DFT results

SiTe2 (silicon ditelluride), two-dimensional (2D) nanosheet | WC (remark: doubtful) | work function: 4.8 eV
ordered Ta0.5Nb0.5SSe, two-dimensional (2D) nanosheet, uniaxial strain ε_xx = -2%, x ∥ shortest lattice vector | PBE | work function: 5.0 eV
GaSbSeTe2, sheet | r²SCAN (remark: doubtful) | work function: 5.4 eV
ordered Hf0.5Ti0.5SSe, two-dimensional (2D) nanosheet | PW91 | work function: 5.5 eV
MoReS4, sheet, +3% biaxial strain in its plane | LDA | work function: 4.6 eV
ZrTe5, sheet | LDA | work function: 4.7 eV
VS2 (vanadium disulfide), two-dimensional (2D) nanosheet, in-plane ε_xx = ε_yy = -2.4% | HSE06 (remark: doubtful: this k-mesh is coarse for a metal) | work function: 5.3 eV